Formula; System; Method; Remark; Switching barrier [meV per formula unit]; Energy of the reversed state relative to the start, with the dopants left in place [meV per formula unit]; Spontaneous polarization (half the charge switched along c) [μC/cm²]
wurtzite-type AlN with magnesium substituted on 16.7% and tantalum on 8.33% of the cation sites; (0001) film, -3% biaxial strain, Al36Mg8Ta4N48 SQS cell, homogeneous polarization switching via the h-BN-like structure; LDA; not checked against measurements; 536.3; 6.0; 144.2